Calculated properties

r2SCAN predicts that the (110) tetragonal Ni-Ag-Cu compound NiAgCu₂ surface [#99] (5.7-Å-thick slab) has an E_vac − EF of 4.70 eV. r2SCAN gives the (10-10) surface of CsInI2 [P-3m1] (13.4 Å film) (remark: doubtful: it includes the strain energy of another functional's geometry) an E_surf of 0.08 J/m^2.